Task: estimate the r2SCAN result for Sr6Si2NH [C2/m].
Answer: electron effective mass m* 0.34 mₑ

Q: What does r2SCAN give for AlGa3O6 [R3]?
A: The electron effective mass m* is 0.31 mₑ.

Task: estimate the r²SCAN+rVV10 result for naphthalene (C10H8).
Answer: electron effective mass m* 4.94 mₑ

Task: estimate the r2SCAN result for cubic double perovskite AlSr2SbO6.
Answer: electron effective mass m* 0.34 mₑ

Task: estimate the r²SCAN+rVV10 result for FeRbS2 [C2/c].
Answer: electron effective mass m* 4.72 mₑ

Task: estimate the r2SCAN result for Cd2SnO4 [Pbam].
Answer: electron effective mass m* 0.19 mₑ
Experiment gives Cd2SnO4 (phase not stated) an electron mass of 0.11 m_e (film, 4.7e+19 carriers per cm³, degenerate n-type, varies with carrier density).

Task: estimate the r2SCAN result for GaZn2NaO4 [I-42m].
Answer: electron effective mass m* 0.28 mₑ

Q: What does r2SCAN give for CsSbO2 [C2/c]?
A: The electron effective mass m* is 1.13 mₑ.

Task: estimate the r2SCAN result for PbLi8O6 [R-3].
Answer: electron effective mass m* 0.78 mₑ

Task: estimate the r2SCAN result for CsYZnSe3 [Cmcm].
Answer: electron effective mass m* 0.60 mₑ

Task: estimate the r²SCAN+rVV10 result for Sn2HgS5 [P21/m].
Answer: electron effective mass m* 0.70 mₑ

Task: estimate the r2SCAN result for In4S3 [Pnnm].
Answer: electron effective mass m* 0.26 mₑ

Q: What does r2SCAN give for rock-salt CdS [Fm-3m]?
A: The electron effective mass m* is 0.24 mₑ.
When CdS (wurtzite, P63mc) is measured, the electron mass is 0.21 m_e (300 K).

Q: What does r2SCAN give for AlSnAsO6 [P312]?
A: The electron effective mass m* is 0.28 mₑ.

Q: What does r²SCAN+rVV10 give for ZnGeSbP [P2221]?
A: The electron effective mass m* is 0.28 mₑ.

Q: What does r2SCAN give for FeN [F-43m]?
A: The electron effective mass m* is 0.97 mₑ.

Task: estimate the r2SCAN result for otavite (CdCO3) [R-3c].
Answer: electron effective mass m* 0.59 mₑ

Q: What does r2SCAN give for HgRb2O2 [I4/mmm]?
A: The electron effective mass m* is 1.08 mₑ.

Task: estimate the r2SCAN result for HgIn2S4 [Fd-3m].
Answer: electron effective mass m* 0.10 mₑ

Q: What does r²SCAN+rVV10 give for cubic TaNaO3?
A: The electron effective mass m* is 0.45 mₑ.

Q: What does r2SCAN give for SnI2·2H2O [I-4m2]?
A: The electron effective mass m* is 0.24 mₑ.

Q: What does r2SCAN give for CaNH [R3m]?
A: The electron effective mass m* is 0.49 mₑ.

Q: What does r2SCAN give for ZnGeAsP [I212121]?
A: The electron effective mass m* is 0.19 mₑ.

Task: estimate the r2SCAN result for cubic CuCs2SbCl6.
Answer: electron effective mass m* 0.36 mₑ

Q: What does r2SCAN give for Ac2CaO3Te [C2/m]?
A: The electron effective mass m* is 0.88 mₑ.

Task: estimate the r²SCAN+rVV10 result for Sc2YSe3I3 [Pmmn].
Answer: electron effective mass m* 2.33 mₑ

Task: estimate the r²SCAN+rVV10 result for ScTeBr [Pmmn].
Answer: electron effective mass m* 1.24 mₑ

Task: estimate the r²SCAN+rVV10 result for Sn2CsIBr4 [I4/mcm].
Answer: electron effective mass m* 0.27 mₑ

Task: estimate the r2SCAN result for AlZnSbSe [Cc].
Answer: electron effective mass m* 0.12 mₑ

Q: What does r²SCAN+D4 give for AlAuTe2 [Ibam]?
A: The electron effective mass m* is 0.27 mₑ.

Q: What does r2SCAN give for GeSiO4 [I-4]?
A: The electron effective mass m* is 0.55 mₑ.

Q: What does r2SCAN give for GaTeCl [P3m1]?
A: The electron effective mass m* is 0.42 mₑ.